DFT results

formula  space group  theory  calculated E_g [eV]
LiAgO2  Pmna  HSE12s+SOC  2.7
LaPd4Cu  Cmmm  optB88-vdW  0.0